Calculated properties

| Formula | Symmetry | Case | Theory | Remark | Result |
|---|---|---|---|---|---|
| dissociative attachment process e + ReOCl2 → O + ReCl2⁻ in the gas phase | - | - | CCSD(T)//ωB97X-D3(BJ) | not checked against measurements; some of this molecule's thresholds have a large triples correction | thermodynamic energy threshold E_thr at 0 K 4.21 eV |
| wurtzite aluminum nitride | - | Ga-for-Al substitution (Ga_Al), charge state 0, defect concentration 1×10²⁰ cm⁻³, orientational average | HSE06 (partly with r2SCAN force constants) + T-matrix and Boltzmann transport | the same calculation in r2SCAN missed its lab check | drop in κ_lat at T = 300 K 46 %; defect-induced thermal resistivity at 300 K 2.5 m K/kW |
| rhombohedral BaTiO3 | R3m | C on O's site | DD-RSH-CAM | this charge state isn't settled | nearest-neighbour C–Ti distance, charge state 0 2.12 angstrom; off-center distance of the C dopant, charge state 0 0.08 angstrom; nearest-neighbour C–Ti distance, charge state -2 1.88 angstrom; off-center distance of the C dopant, charge state -2 0.10 angstrom |
| amorphous HfO2 with 6.7 OH per nm² | - | reaction C5H13O3Si* + H2O → C5H14O3Si + OH* at a full inhibitor layer of trimethoxy(propyl)silane (bound by Si(nPr)(OMe)3 + H* → SiC5H13O2* + CH4O; 2.5 per nm²), 1.19 nm² cell | HSE06-D3(BJ)//r2SCAN+rVV10 | r2SCAN+rVV10 missed its lab check on layers' densities and losses; one patch of a glass that a learned potential made | transition-state energy relative to the adsorbed state 0.87 eV; energy of the transition state with respect to the separated reactants 0.28 eV; final-state energy with products adsorbed, relative to reactants at infinite separation -0.03 eV; reaction energy to the fully separated products, referenced to the separated reactants 0.99 eV; gaseous product desorption energy 1.02 eV |
| gaseous IrI(CO)2⁺ | - | cation of: dicarbonyliodoiridium | ωB97M-V//ωB97X-D3(BJ) | - | lowest-energy spin multiplicity 2 |
| gas-phase ion-pair formation e⁻ + Ru(Me-amd)(CO) → Ru(CO)⁺ + Me-amd⁻ + e⁻ | - | Me-amd: N,N'-dimethylacetamidinato | PBE0-D3(BJ)//ωB97X-D3(BJ) | not checked against measurements | thermodynamic energy threshold E_thr at 0 K 9.38 eV |
| gas-phase reaction InH2(vinyl) → InH2 + vinyl | - | - | ωB97M(2)//PBE0-D3(BJ) | not checked against measurements | ΔH_diss(298 K) of the bond 309.4 kJ mol⁻¹ |
| Σ3 (55-7)/(-1-13) asymmetric tilt boundary with a [1-10] tilt axis in diamond-structured C | - | - | DFT-HSE06 | not checked against measurements; a lower structure may exist; may depend on the cell's size | grain boundary energy per unit area 2.574 J m⁻² |
| ionizing electron–PH2(SH) collision in the gas phase that yields the PH2 cation, a neutral SH fragment and 2 free electrons | - | - | B2GP-PLYP-D3(BJ)//ωB97X-D3(BJ) | not checked against measurements | thermodynamic energy threshold E_thr at 0 K 12.50 eV |
| gaseous Zr(NEt2)2 | - | name: bis(diethylamido)zirconium | ωB97M-V//ωB97X-D3(BJ) | not checked against measurements; a ground state's spin is unsure; spin-contaminated; not a one-electron transition, so may not be a spectrum's first strong band | IP_vert 5.45 eV |
| Pca2₁ HfO2:N (9.38% anion-site substitution, 4.69% of O sites vacant for charge compensation) | - | Hf32O55N6 supercell, zero stress | DFT-HSE06 | not checked against measurements; the polar phase is strongly distorted | lattice constant a 5.220 angstrom; lattice constant b 5.043 angstrom; unit-cell parameter c 5.099 angstrom |
| Na and Al co-doped wurtzite ZnO (8.33% and 8.33% of cation sites, respectively) | - | stress-free, Zn40Na4Al4O48 SQS supercell, one configuration, monodomain | DFT-HSE06 | the same calculation in r2SCAN+rVV10 missed its lab check | piezoelectric strain constant d33 11.0 pm/V; piezoelectric strain constant d31 -5.0 pm/V; piezoelectric strain constant d15 -9.5 pm/V; d33,f of a substrate-clamped film along the c axis 6.00 pm/V |
| isolated neutral Li–Ne atom pair | - | lowest potential curve found, separated-atom asymptote set to zero | scalar-relativistic LDA | not checked against measurements | interaction potential at an internuclear distance of 1.2 Å 3.062 eV; interaction potential at an internuclear distance of 1.3 Å 1.786 eV; interaction potential at an internuclear distance of 1.4 Å 1.042 eV; interaction potential at an internuclear distance of 1.5 Å 0.612 eV; interaction potential at an internuclear distance of 1.6 Å 0.366 eV; interaction potential at an internuclear distance of 1.8 Å 0.146 eV |
| clean Ti-terminated TiN(111) surface with an adsorbed Ag_3 cluster | - | most stable isomer lying flat on the surface | DFT-PBEsol | the slab's magnetism may be an artefact | shortest Ag-Ag distance in the cluster 2.91 angstrom; shortest adsorbate–Ti(surface) distance 2.74 angstrom; net Bader charge of the cluster -1.73 e; net Hirshfeld spin moment of the cluster 0.0 Bohr magnetons; adhesion energy relative to the free cluster frozen in its supported geometry (positive = bound) 7.45 eV |
| nickel monosilicide (NiSi) | Pnma | freestanding 1.17 nm (010) film, 7 atomic layers thick, top surface covered by an ordered fluorine overlayer at 3.5 atoms nm⁻², T = 300 K, current ∥ [001] | DFT-r2SCAN | not checked against measurements | width-normalized ballistic conductance 6.10 G₀/nm; area-normalized ballistic conductance 0.405 ×10¹⁵ S/m²; area-normalized ballistic conductance relative to bulk 0.806; ratio of electrical conductivity to that of the bulk for a common constant relaxation time 0.474; ballistic conductance relative to the clean film along the same crystal direction 0.908 |
| reaction N2* → 2 N* on Si-terminated C54-TiSi2(111) | - | - | rev-vdW-DF2 | this method missed its lab check | transition-state energy relative to the adsorbed reactant 0.77 eV; transition-state energy relative to the gas-phase reactant 0.42 eV |
| amorphous In-Ga-Zn oxide (In:Ga:Zn = 4:2:3) | - | O atom (bonded to 2 In and 1 Ga; 3.44 Å from the defect) at an O vacancy holding one H (charge -1; as H on metal; the missing O was bonded to 2 In and 1 Ga; nearest metals Ga at 1.7 Å, In at 2.1 Å, Zn at 2.7 Å, In at 3.4 Å and Zn at 3.5 Å) | DFT-r2SCAN | such values missed their lab check; a learned potential made the glass; it may ionize in a larger cell; metals trap two of the electrons, and in HSE06 such forms are almost never as stable as charge +1; includes a lasting rearrangement of the glass | ¹⁷O quadrupole coupling C_Q (eQV_zz/h) 4.53 MHz; quadrupolar asymmetry 0.32 |
| isolated neutral Cd–Sn atom pair | - | most stable electronic state found within the spin-unrestricted approach | scalar-relativistic r2SCAN | - | ⟨S²⟩ at 1.4 Å 2.01; ⟨S²⟩ at 1.5 Å 2.01; ⟨S²⟩ at 1.6 Å 2.01; ⟨S²⟩ at 1.8 Å 2.01; ⟨S²⟩ at 2 Å 2.01; ⟨S²⟩ at 2.2 Å 2.01 |
| amorphous In-Ga-Zn-O (In:Ga:Zn = 1:3:2) | - | O atom (bonded to 3 Ga and 1 Zn; 2.85 Å from the defect) at interstitial H (charge -1; as H on metal; nearest metals Ga at 1.6 Å, Zn at 1.8 Å, Ga at 3.0 Å, Ga at 3.3 Å and Zn at 3.4 Å) | HSE06 on r2SCAN geometries | such values missed their lab check; a learned potential made the glass; usually not the lowest form at this charge | ¹⁷O quadrupole coupling C_Q (eQV_zz/h) 1.79 MHz |
| fluorite-type Ga2Pt | Fm-3m | - | DFT-HSE06 | not checked against measurements | Sharvin conductance per unit area through the (001) plane 0.942 ×10¹⁵ S/m²; Sharvin conductance per unit area through the (110) plane 0.895 ×10¹⁵ S/m²; Sharvin conductance per unit area through the (111) plane 0.941 ×10¹⁵ S/m²; direction-averaged specific Sharvin conductance 0.925 ×10¹⁵ S/m² |
| gas-phase reaction SnH2 → Sn + H2 | - | - | transition-state theory on ωB97M(2)//ωB97M-V | not checked against measurements; the products need a change of spin | lg(k∞/s⁻¹) at T = 200 °C -2.0; lg(k∞/s⁻¹) at T = 300 °C 0.7; lg(k∞/s⁻¹) at T = 400 °C 2.5 |
| amorphous In-Ga-Zn-O (In:Ga:Zn = 4:1:1) | - | O atom (bonded to 3 In; 3.52 Å from the defect) at an O vacancy (charge 0; the missing O was bonded to 3 In; nearest metals In at 1.5 Å, In at 1.9 Å, In at 2.9 Å, In at 3.5 Å and In at 3.7 Å) | LAK on r2SCAN geometries | such values missed their lab check; a learned potential made the glass; the structure isn't a minimum in HSE06 | ¹⁷O quadrupole coupling C_Q (eQV_zz/h) 5.20 MHz |
| organosilicate glass (SiCOH) with CH3/Si = 1 (Si22C22O33H66 model) | - | one H2 molecule, static geometry at the minimum-energy site of one simulation cell, centre 2.39 Å from the closest atom of the guest-free glass, closest contact H···H = 2.47 Å | r2SCAN+rVV10 | the glass is a bond-switching model | net AIM charge on the molecule 0.00 e; bond length of the molecule 0.747 angstrom; maximum atomic displacement of the glass 0.20 angstrom; host strain energy 0.01 eV |
| polar dissociation of an isolated MoF3 molecule to MoF2⁺ and F⁻ by electron impact | - | - | CCSD(T)//ωB97X-D3(BJ) | not checked against measurements | thermodynamic energy threshold E_thr at 0 K 10.92 eV |
| gas-phase dissociation MoOCl(OtBu)⁻ → MoO(OtBu) + Cl⁻ | - | - | ωB97M-V//ωB97X-D3(BJ) | not checked against measurements | 0 K dissociation energy 2.39 eV |
| amorphous Ta2O5 with 4.7 OH per nm² | - | reaction O-H* + MoO2(acac)2 → O-MoO2(acac)* + Hacac (MoO2(acac)2 = bis(acetylacetonato)dioxomolybdenum), 1.27 nm² cell | optB88-vdW//r2SCAN+rVV10 | not checked against measurements; one patch of a glass that a learned potential made; the slab has a lower form | final-state energy with products adsorbed, relative to reactants at infinite separation -2.25 eV; reaction energy to the fully separated products, referenced to the separated reactants -1.01 eV; overall energy change from isolated reactants to isolated products (with annealing of the surface) -1.37 eV; gaseous product desorption energy 1.24 eV |
| alpha-cristobalite SiO2 (101) surface carrying 4.9 × 10¹⁴ single silanols/cm² | - | band of the bend of OH bonded to Si (the lower in wavenumber of 2 such; 2 modes per cell) at the reacting site after the step O-HfCl3* + N2H4 → O-HfCl2(NHNH2)* + HCl (earlier: HfCl4 binds at O-H and loses Cl as HCl), 1.6 nm² surface cell | r2SCAN+rVV10 | such values missed their lab check in r2SCAN+rVV10; the product may have lower forms; less sure, as it couples to atoms that were held | lowest harmonic frequency in the band 825 cm^-1; harmonic frequency ω of the band's highest-frequency mode 854 cm^-1; harmonic vibrational wavenumber for light polarised along the surface normal 854 cm^-1; harmonic wavenumber ν̃ probed by an in-plane electric field 826 cm^-1 |
| Langmuir–Hinshelwood step Ti(C2H5)Br3* + H* → TiBr3* + C2H6* on the Al-terminated (110) face of γ-TiAl | - | - | rev-vdW-DF2 | this method missed its lab check; a much lower path may exist | ΔE‡ from the separately adsorbed reactants 1.35 eV |
| sinoite (disilicon dinitride oxide) | - | B-for-Si substitution (B_Si), charge +1, spin 1, about C1 symmetry, nucleus: Si with 1 O at 1.61 Å and 3 N at 1.69 to 1.80 Å, 4.28 Å from the atom with the most spin | DFT-HSE06 | the isotropic part lacks core polarization | isotropic hyperfine constant a(²⁹Si) 12.2 MHz; anisotropic HF interaction constant b for ²⁹Si (defined by A∥ = a + 2b) -0.10 MHz |
| the reaction SiClI3* → SiI3* + Cl* on Si-terminated TaSi2(10-12) | - | - | r2SCAN+rVV10//rev-vdW-DF2 | the same calculation in rev-vdW-DF2 missed its lab check; the path may rise further; only an estimate, as no saddle converged; further bonds break past the saddle | transition-state energy relative to the adsorbed reactant 0.29 eV; transition-state energy relative to the gas-phase reactant -0.41 eV |
| H-saturated Ge(100)-2×1 (two H per dimer, one on each Ge) | - | band of the symmetric Si-C stretch of CH3 bonded to Si (one mode per cell) at the reacting site after the step Ge-H* + SiMe3(NMe2) → Ge-SiMe3* + HNMe2, 1.3 nm² surface cell | rev-vdW-DF2 | not checked against measurements; the product may have lower forms | absolute IR intensity A per cell (E-field perpendicular to the surface) 6.4 km/mol |
| fluorinated (0001)-oriented alpha-phase Al2O3, fluorine areal density 15.3×10¹⁴ cm⁻² | - | reaction Al* + 3 F* + 2 Hacac(g) → Al vacancy + AlF(acac)2(g) + 2 HF(g) at a top Al atom (originally bonded to 3 O and 3 F), 1.37 nm² supercell | HSE06-D3(BJ)//r2SCAN+rVV10 | r2SCAN+rVV10 missed its lab check on which materials etch | net reaction energy per atom removed 3.50 eV |